According to r²SCAN+U, FeW₃(PO₄)₆ [P1] has an iron electric field gradient (V_zz) of -0.79 ×10²¹ V/m² and an asymmetry parameter of the electric field gradient at Fe of 0.98.

At the r²SCAN+U level, Li2NiMnTi2O8 [C2/m] shows an average Li Bader charge of 0.91 e, an average Ni Bader charge of 1.31 e, an average Mn Bader charge of 1.99 e, an average Ti Bader charge of 2.37 e and an average O Bader charge of -1.23 e.

According to r²SCAN shifted to the HSE06 gap + SOC, KUO₃Br [Cmcm] has a refractive index in the long-wavelength limit of 1.85, an ε_∞ of 3.41, a RI at 589 nm of 1.91, a long-wavelength Δn of 0.081, a birefringence Δn at 589 nm of 0.132 and a ν_d of 17.

According to r2SCAN, MgAgAu₄Al₂ [R-3m] has a mean Mg Bader volume of 5.2 Å³, a mean Ag Bader volume of 15.5 Å³, a mean Au Bader volume of 24.0 Å³ and a mean Al Bader volume of 8.3 Å³.

According to r2SCAN, calcium zirconium sulfide [Pnma] has a ΔH_f of -2.02 eV per atom.

At the r2SCAN level, Y₄Fe₄Ga [C2/m] shows an average Y Bader charge of 1.41 e, an average Fe Bader charge of -1.16 e and an average Ga Bader charge of -1.00 e.

According to r²SCAN+rVV10, CsLiUTe3 [Cmcm] has an average Cs Bader charge of 0.78 e, an average Li Bader charge of 0.87 e, an average U Bader charge of 1.78 e and an average Te Bader charge of -1.14 e.

At the r²SCAN+rVV10 level, RbAgPuSe₂S [P2₁/m] shows a mean atomic volume of 28.1 A^3/atom.

At the r2SCAN level, CrMnRh₂ [P4/mmm] shows a free-carrier plasma frequency of 5.55 eV, a v_F,rms of 3.84 ×10⁵ m/s, an electrical resistivity times electron MFP of 6.75 ×10⁻¹⁶ Ω m², a minimum plasma frequency of 5.51 eV, a maximum Drude plasma frequency of 5.58 eV and a resistivity scaling figure of merit ρλ for the best axis of 6.62 ×10⁻¹⁶ Ω m².

According to HSE06, Cs2MgCdP2 [P-4m2] has a calculated bandgap of 1.52 eV.

At the r2SCAN level, Ni₇GaB₂ [I4/mmm] shows a DOS(E_F) of 0.56 per eV per atom.

According to r2SCAN, Ta₈W [I4/mmm] has a C_abs/V of a small sphere in water (400–700 nm) of 17 μm²/μm³ and a C_abs/V of a small sphere in water (700–1350 nm) of 4.9 μm²/μm³.

At the r²SCAN+rVV10 level, molybdenum dioxydibromide [Cc] shows a single-crystal elastic constant C44 of 21.9 GPa, a single-crystal elastic constant C55 of 13.5 GPa, a single-crystal elastic constant C66 of 11.0 GPa, a single-crystal elastic constant C15 of -0.3 GPa, a single-crystal elastic constant C25 of -9.0 GPa and a single-crystal elastic constant C35 of -10.5 GPa.

According to r2SCAN, YAgAs₂ [P4/nmm] has a wavelength of the dip in R(λ) of 400 nm and a dip reflectance of 37 %.

At the r²SCAN + SOC level, ThMo6S8 [R-3] shows a r²SCAN bandgap including SOC of 0.98 eV.

At the r²SCAN+rVV10 level, diyttrium tritelluride [R-3] shows an effective mass of electrons of 0.87 m_0.

At the r2SCAN level, Zn₂CrN₃ [Cmc2₁] shows a magnitude of e²qQ/h at the Cr site of 13.6 MHz and a highest nuclear quadrupole resonance frequency of chromium of 6.82 MHz.

According to r2SCAN, CoAgZn2 [P4/mmm] has a ΔH_f of -0.01 eV per atom.

At the r²SCAN+rVV10 level, Tl3USb2Se6 [C2/m] shows a max. atomic-sphere spin moment m_s of 2.60 μ_B.

At the r2SCAN level, Ni₃Pt₁₃ [Amm2] shows a DOS at the Fermi level (SOC included) of 1.13 per eV per atom and an E_coh (SOC) of 5.09 eV per atom.

According to r2SCAN, Ca₂Rh₂Zn₁₅ [R-3m] has a mean atomic volume of 15.6 A^3/atom.

According to r²SCAN+U, KCu₂H₃Se₂O₁₀ [C2/m] has an energy above the convex hull of 0.0 meV/atom and a mass density of 3.95 g cm⁻³.

According to r2SCAN, SrPdBN [P4/nmm] has a shear modulus of 57.2 GPa, an elastic modulus of 146 GPa, a Poisson ratio (ν) of 0.28, a mass density of 6.13 g cm⁻³, a bulk modulus (K) of 110 GPa and an A_U of 0.34.

At the r2SCAN level, Ni8AlP2 [Immm] shows a 3d-projected electron count per Ni site in the occupied bands of 8.9, an occupied Ni 3d band center relative to the Fermi level of -2.24 eV, a 3p-projected electron count per Al site in the occupied bands of 2.5, an occupied Al 3p band center relative to the Fermi level of -4.27 eV, a 3p-projected electron count per P site in the occupied bands of 3.8 and an occupied P 3p band center relative to the Fermi level of -5.98 eV.

At the r2SCAN level, RaSrSi [Pnma] shows a mean Ra Bader volume of 38.1 Å³, a mean Sr Bader volume of 23.1 Å³ and a mean Si Bader volume of 52.6 Å³.

At the r2SCAN level, VPt4 [I4/m] shows an average V Bader charge of 1.43 e and an average Pt Bader charge of -0.36 e.

At the r²SCAN+rVV10 level, Rb₂KLaBr₆ [P2₁/c] shows an energy above the convex hull of 43 meV/atom, an E_coh per atom of 3.68 eV per atom and a mass density of 3.59 g cm⁻³.

At the r²SCAN+rVV10 level, Ca₂CeCl₈ [C2/m] shows a mean Ca Bader volume of 13.6 Å³, a mean Ce Bader volume of 17.7 Å³ and a mean Cl Bader volume of 31.6 Å³.

At the r2SCAN level, La₂Pd₃AgZn₄ [P-4m2] shows an unscreened plasma energy of the conduction electrons of 4.77 eV, a smallest eigenvalue of the unscreened plasma frequency tensor of 3.94 eV, a lowest plasmon energy of 10.95 eV, a localised surface plasmon Q factor (−ε_1/ε_2) for 633 nm light of 0.60, a solar absorptance at zero transmittance of 32 % and a visible light transmission (VLT) through a 10 nm film of 33 %.

At the HSE06 level, BiFeO₄ [I4₁md] shows a largest unsigned sphere-projected magnetic moment among iron sites of 4.04 μ_B.

At the r2SCAN level, ZrNb7 [R-3m] (remark: metallic, and in good metals electrons carry most of the heat) shows a bulk-to-shear modulus ratio of 8.24, a longitudinal sound velocity v_L of 4.71 km/s, a transverse elastic wave velocity v_t of 1.52 km/s, an average speed of sound of 1.73 km/s, a Θ_D of 195 K and a minimal lattice thermal conductivity (k_min) of 0.61 W/m·K.

At the r2SCAN level, Np₂AsH₂Se [P-3m1] shows an average Np Bader charge of 1.76 e, an average As Bader charge of -1.26 e, an average H Bader charge of -0.57 e and an average Se Bader charge of -1.12 e.